First-principles data

Crystal & Space group & Method & Remark & Result \\
\hline
Al1 Pt7 Sn2 & I4/mmm, tetragonal & r²SCAN & - & formation energy -0.51 eV per atom \\
YTa3O9 & P1 & r2SCAN shifted to the HSE06 gap & - & refractive index at long wavelengths 2.07; electronic permittivity 4.28; refractive index at 589 nm 2.12; birefringence at long wavelengths 0.015; birefringence at 589 nm 0.017; Abbe number 29 \\
Ba3 S7 Sn2 & P2_1/c, monoclinic & r2SCAN+rVV10 & - & formation energy -1.56 eV per atom \\
Ir1 Sc1 Zr1 & Pnma, orthorhombic & r²SCAN & - & wavelength (dip in reflectance) 490 nm; reflectance (dip in reflectance) 42 % \\
Ag1 Y2 Zn5 & Cmcm, orthorhombic & r²SCAN & - & nearest neighbours (Zn–Zn) 2.47 Å; nearest neighbours (Ag–Zn) 2.55 Å; nearest neighbours (Y–Zn) 3.04 Å \\
K2 Na2 O6 Os1 & C2/m, monoclinic & r²SCAN & - & volume 15.1 Å³ per atom \\
Ti4Fe5Ga & P4/mmm & r²SCAN & metallic, and in good metals electrons carry most of the heat & bulk over shear modulus 1.56; longitudinal sound speed 6.74 km/s; transverse sound speed 3.96 km/s; mean sound speed 4.39 km/s; Debye temperature 563 K; minimum lattice thermal conductivity 1.5 W/(m K) \\
TaNi2S3 & P21/m & r2SCAN+rVV10 & - & volume 17.1 Å³ per atom \\